Ca2NbN3 (C2/c)
functional: HSE
calculated least direct gap: 2.05 eV
calculated band gap with spin-orbit coupling: 1.85 eV

trigonal PrLi$_3$P$_2$ (P$\bar{3}$m1)
functional: HSE
remark: 4f levels left out
calculated least direct gap: 1.36 eV

monoclinic Pu$_4$BaS$_8$ (C2/m)
functional: HSE
calculated least direct gap: 0.56 eV

tetragonal RuCrGaO$_6$ (P4$_2$nm)
functional: HSE
calculated least direct gap: 1.90 eV

O3-type CrKO$_2$
functional: HSE
calculated least direct gap: 4.58 eV

orthorhombic C$_4$H$_5$N$_3$O$_5$ (Cmc2$_1$)
functional: HSE
calculated least direct gap: 3.73 eV
calculated band gap with spin-orbit coupling: 3.71 eV

monoclinic Zn$_2$Fe(PO$_4$)$_2$·4H$_2$O (P2$_1$/c)
functional: r2SCAN+U
calculated least direct gap: 3.13 eV

NaTlBr4 (Cmcm)
functional: HSE
calculated least direct gap: 2.65 eV
calculated band gap with spin-orbit coupling: 2.54 eV
calculated least direct gap with spin-orbit coupling: 2.54 eV

MnAl2I8 (C2/m)
functional: r2SCAN+U+rVV10
calculated least direct gap: 3.15 eV
calculated band gap with spin-orbit coupling: 2.90 eV

tetragonal Ca$_2$NaSbO (P4/mmm)
functional: HSE
calculated least direct gap: 1.35 eV
calculated band gap with spin-orbit coupling: 1.17 eV
calculated least direct gap with spin-orbit coupling: 1.17 eV

rhombohedral CoZnF$_6$ (R$\bar{3}$)
functional: HSE
calculated least direct gap: 3.67 eV

cubic PuNaCs$_2$Br$_6$ (Fm$\bar{3}$m)
functional: HSE
calculated least direct gap: 3.56 eV

triclinic C$_{16}$H$_{16}$FN$_3$O$_4$ (P$\bar{1}$)
functional: HSE
calculated least direct gap: 3.77 eV
calculated band gap with spin-orbit coupling: 3.66 eV

monoclinic Ga$_2$CuCaBa$_2$F$_{14}$ (C2/c)
functional: r²SCAN
calculated least direct gap: 1.77 eV

monoclinic C$_6$H$_8$N$_2$O (P2$_1$/c)
functional: HSE
calculated least direct gap: 4.27 eV
calculated band gap with spin-orbit coupling: 4.27 eV

Ca2AsN3 (Cmce)
functional: HSE
calculated least direct gap: 4.02 eV
calculated band gap with spin-orbit coupling: 4.02 eV

orthorhombic Pb$_2$MgAs$_2$ (Cmc2$_1$)
functional: HSE
calculated least direct gap: 0.61 eV
calculated band gap with spin-orbit coupling: 0.00 eV

cubic RuSnBa$_2$O$_6$ (Fm$\bar{3}$m)
functional: HSE
calculated least direct gap: 1.09 eV

triclinic VOF$_2$ (P1)
functional: r2SCAN+U
calculated least direct gap: 1.26 eV

monoclinic NbIn$_2$Cl$_4$F$_2$ (C2/m)
functional: r2SCAN+rVV10
calculated least direct gap: 1.20 eV

tetragonal Al$_2$Ca$_3$O$_6$ (I4/mmm)
functional: GW (G₀W₀@r2SCAN)
calculated least direct gap: 5.50 eV
quasiparticle weight at valence top: 0.79
quasiparticle weight at conduction bottom: 0.84

tetragonal Co$_2$Ca$_4$SrN$_4$ (P4/ncc)
functional: HSE
calculated least direct gap: 1.73 eV

C6H14CuO8 (P21/c)
functional: r2SCAN+rVV10
calculated least direct gap: 1.41 eV

C22H24CuN6O10 (P-1)
functional: HSE
calculated least direct gap: 4.12 eV

triclinic V$_4$MgO$_{10}$ (P$\bar{1}$)
functional: HSE
calculated least direct gap: 2.71 eV

NiTcBr6 (P-31m)
functional: HSE
calculated least direct gap: 2.48 eV

rhombohedral ordered Zr$_{0.75}$Ti$_{0.25}$Se$_2$ (R$\bar{3}$m)
functional: HSE
calculated least direct gap: 0.59 eV
calculated band gap with spin-orbit coupling: 0.41 eV
calculated least direct gap with spin-orbit coupling: 0.41 eV

Sr3MnSn2O9 (P-3m1)
functional: HSE
calculated least direct gap: 2.92 eV
calculated band gap with spin-orbit coupling: 2.57 eV

C28H34 (P-1)
functional: HSE
calculated least direct gap: 3.92 eV
calculated band gap with spin-orbit coupling: 3.86 eV

triclinic SrSb$_2$F$_{12}$ (P$\bar{1}$)
functional: HSE
calculated least direct gap: 7.24 eV
calculated band gap with spin-orbit coupling: 7.24 eV
calculated least direct gap with spin-orbit coupling: 7.24 eV

KLuCoO3 (Cmcm)
functional: HSE
calculated least direct gap: 3.54 eV

Tl3BBr6 (Cmc21)
functional: r2SCAN+rVV10
calculated least direct gap: 3.22 eV
calculated band gap with spin-orbit coupling: 2.93 eV